## single C atom inserted into amorphous Ta36Si14N50, mean over cells
r²SCAN on a learned potential's geometries results
remark: a learned potential made the glass
mean hop length along the easiest endless path: 1.2 Å

## the reaction Ir(Me-amd)(CO)* → Ir(CO)* + Me-amd* on Si-terminated IrSi(011) (axes b < a < c), Me-amd: N,N'-dimethylacetamidinate
optB88-vdW//rev-vdW-DF2 results
remark: this method puts whole depositions too far uphill
reaction energy (each species adsorbed separately): -0.09 eV

## isolated Be⁰–Na⁰ atom pair, lowest electronic state found, relative to the separate atoms
scalar-relativistic PBE0 results
remark: not checked against measurements
interaction energy (0.25 Å apart): 708.3 eV
interaction energy (0.3 Å apart): 497.9 eV
interaction energy (0.35 Å apart): 371.8 eV
interaction energy (0.4 Å apart): 280.9 eV
interaction energy (0.45 Å apart): 211.3 eV
interaction energy (0.5 Å apart): 159.1 eV

## HfZrO4 (space group Pc), Ge on Hf's site, polar orthorhombic phase, Hf and Zr in alternate (001) planes, charge -1, spin 1/2, about C1 symmetry, nucleus: O with 1 Ge at 1.93 Å, 1 Hf at 2.07 Å and 1 Zr at 2.19 Å, 1.93 Å from the atom with the most spin
DD-PBE0 on HSE06 geometries results
remark: this charge is never the stable one
isotropic ¹⁷O hyperfine coupling a: -52.8 MHz
axial ¹⁷O hyperfine coupling b (A∥ = a + 2b): -11.8 MHz
quadrupole coupling eQVzz/h of ¹⁷O: -3.74 MHz
net spin on the atom (in its Voronoi cell): 0.074 electrons

## a-In–Ga–Zn–O with cation ratio In:Ga:Zn = 1:2:1, O atom (bonded to 1 In, 2 Ga and 1 Zn; to 1 In and 2 Ga without the defect; 3.07 Å from the defect) at an O vacancy (charge 0; the missing O was bonded to 1 In and 2 Ga; nearest metals In at 1.6 Å, Ga at 1.7 Å, Ga at 2.1 Å, Ga at 3.5 Å and Ga at 3.7 Å)
r2SCAN results
remark: not checked against measurements; a learned potential made the glass; with the core hole its sign may differ
initial-state O 1s binding-energy shift (relative to its element's mean in the defect-free film): -0.38 eV
initial-state O 1s binding-energy shift (relative to the same atom without the defect): 0.06 eV

## gas-phase dissociative ionization e⁻ + GaMe2(OH2) → GaMe2 + H2O⁺ + 2 e⁻
CCSD(T)//ωB97X-D3(BJ) results
remark: not checked against measurements
thermochemical threshold energy at 0 K: 12.84 eV

## single Cu adatom on 1 ML pseudomorphic Ru/Ta(110)
transition-state theory on PBEsol results
remark: not checked against measurements; the clean slab's structure differs between functionals; the added element's arrangement is assumed; the prefactor is assumed, and may be tenfold off
rate per path of hopping in the easiest direction (25 °C): 120 s⁻¹
rate per path of hopping in the easiest direction (100 °C): 22000 s⁻¹
rate per path of hopping in the easiest direction (250 °C): 8.7e+06 s⁻¹
rate per path of hopping in the easiest direction (400 °C): 2.6e+08 s⁻¹

## the gas-phase dissociative electron attachment e⁻ + SiClI2 → SiClI + I⁻
ωB97M-V//ωB97X-D3(BJ) results
remark: not checked against measurements
thermochemical threshold energy at 0 K: -1.63 eV